Computed values

| compound | system | functional | remark | result |
|---|---|---|---|---|
| the reaction SiH4* → SiH3* + H* on Si-terminated CoSi2(111) precovered with 1.8 PF3 per nm² | 1.12 nm² cell | RPBE//rev-vdW-DF2 | the reactant is unbound in this method, so this means little | intrinsic activation energy of the surface step, from the adsorbed reactant 0.65 eV |
| AlH(CH3)Cl adspecies on the Al termination of NiAl(100) | - | r²SCAN+rVV10//rev-vdW-DF2 | the same calculation in rev-vdW-DF2 missed its lab check | binding energy to the surface (negative if bound) -2.78 eV; ΔE_form (ref. Al(s), CH4(g), HCl(g), H2(g)) -2.72 eV |